Within RPA@r²SCAN, ordered Mg₂Sn₀.₅Ge₀.₅O₄ [F4̄3m] is found to have an energy relative to the composition-weighted average of Mg₂GeO₄ and Mg₂SnO₄ in their Fd3̄m forms of 8.387 meV per atom.